formula  case  functional  remark  result
Zn/Ti co-substituted AlN in the layered hexagonal phase, kept flat, with cation-site fractions of 25% and 25%, respectively  fully relaxed, single Al₂₄Zn₁₂Ti₁₂N₄₈ SQS  r²SCAN  not checked against measurements  lattice parameter a 3.376 Å; lattice constant c 4.286 Å
CH3CH2CH2CH3 adsorbed on Al-terminated RuAl(100)  -  rev-vdW-DF2  -  ΔE_ZPE upon adsorption -0.01 eV; q_Bader(ads) -0.10 e; adsorption-induced work function change at a coverage of one adsorbate per 1.07 nm² -0.18 eV; highest harmonic vibrational frequency of the adsorbate 2999 cm⁻¹
wurtzite AlN with Zn on 16.7% of the cation sites and Ti on 16.7% of the cation sites  (0001) film at -1% biaxial strain, one quasi-random Al32Zn8Ti8N48 cell  GGA-PBEsol  the same calculation in r2SCAN+rVV10 missed its lab check  k_t² 5.6 %
reduced-density amorphous InGaZnO₄ (ρ = 4.75 g cm⁻³)  Zn atom (bonded to 4 O at 1.89 to 2.15 Å), defect-free quenched configuration #1  r²SCAN  such values missed their lab check; a learned potential made the glass  ⁶⁷Zn NQCC (C_Q) 29.3 MHz; η (EFG) 0.89
gas-phase reaction AsH2(nPr) → AsH2 + nPr  -  a collision-limit estimate on PBE0-D3(BJ)  not checked against measurements  upper-limit estimate of log10(k∞ / s⁻¹) at T = 200 °C -8.4; upper-limit estimate of log10(k∞ / s⁻¹) at T = 300 °C -3.6; upper-limit estimate of log10(k∞ / s⁻¹) at T = 400 °C -0.2
transfer of one hydrogen atom from NH₃* to the surface, leaving NH₂*, on Mo(110) initially covered with 2.3 Cp rings/nm²  supercell area of 1.75 nm²  optB88-vdW//rev-vdW-DF2  the same calculation in rev-vdW-DF2 missed its lab check on clean surfaces' barriers; any barrier to entering the layer is left out  ETS − E(gas-phase reactant) -0.19 eV
Ru self-diffusion along the (10-12)[1-210] STGB in hcp Ru  -  GGA-PBEsol  the same calculation in r2SCAN missed its lab check  Em(V_Ru) along [1-210] 2.11 eV; Em(V_Ru) along [10-1-1] 2.63 eV; activation energy for Ru self-interstitial migration along [1-210] 0.15 eV
gas-phase dissociative ionization e⁻ + ZrCl2(NMe2) → ZrCl(NMe2) + Cl⁺ + 2 e⁻  -  PBE0-D3(BJ)//ωB97X-D3(BJ)  not checked against measurements; a ground state's spin is unsure  thermodynamic energy threshold E_thr at 0 K 18.35 eV